First-principles data

Within DFT (r2SCAN), solute Y atoms in niobium trialuminide (NbAl$_3$) (space group I4/mmm, #139) (Δμ$_i$ ≤ 0 and vacancy E$_f$ ≥ 0 as the only bounds on the rich limits, no limits from other compounds) (remark: this method missed its lab check) is found to have an equilibrium activation energy Q for diffusion via Al vacancies in the Nb-rich limit, measured from its lowest-energy site of 3.27 eV and a Q (V_Al mechanism, equilibrium, Al-rich, from the most stable site) of 6.21 eV.
Dissolved Cu in RhAl (space group Pm-3m) (rich limits set by the pure elements or spontaneous vacancies, ignoring other compounds) was studied in PBEsol on r²SCAN geometries (remark: the same calculation in r2SCAN missed its lab check), where its equilibrium activation energy Q for diffusion via Al vacancies in the Rh-rich limit, measured from its lowest-energy site equals 2.57 eV and its Q (V_Al mechanism, equilibrium, Al-rich, from the most stable site) equals 5.58 eV.
Solute Sb atoms in ScAl (space group Pm$\bar{3}$m, #221) (Δμ$_i$ ≤ 0 and vacancy E$_f$ ≥ 0 as the only bounds on the rich limits, no limits from other compounds) was studied in DFT (r2SCAN) (remark: this method missed its lab check; this route is in doubt), where its equilibrium activation energy Q for diffusion via Al vacancies in the Sc-rich limit, measured from its lowest-energy site equals 2.74 eV and its Q (V_Al mechanism, equilibrium, Al-rich, from the most stable site) equals 3.72 eV.
Solute Be atoms in purple plague (AuAl$_2$) (space group Fm$\bar{3}$m, #225) (Δμ$_i$ ≤ 0 and vacancy E$_f$ ≥ 0 as the only bounds on the rich limits, no limits from other compounds) was studied in optB86b-vdW on r²SCAN geometries (remark: the same calculation in r2SCAN missed its lab check), where its equilibrium activation energy Q for diffusion via Al vacancies in the Au-rich limit, measured from its lowest-energy site equals 2.21 eV and its Q (V_Al mechanism, equilibrium, Al-rich, from the most stable site) equals 3.42 eV.
Solute Zn atoms in platinum dialuminide (PtAl$_2$) (space group Fm$\bar{3}$m, #225) (Δμ$_i$ ≤ 0 and vacancy E$_f$ ≥ 0 as the only bounds on the rich limits, no limits from other compounds) was studied in optB86b-vdW on r²SCAN geometries (remark: the same calculation in r2SCAN missed its lab check), where its equilibrium activation energy Q for diffusion via Al vacancies in the Pt-rich limit, measured from its lowest-energy site equals 1.91 eV and its Q (V_Al mechanism, equilibrium, Al-rich, from the most stable site) equals 4.28 eV.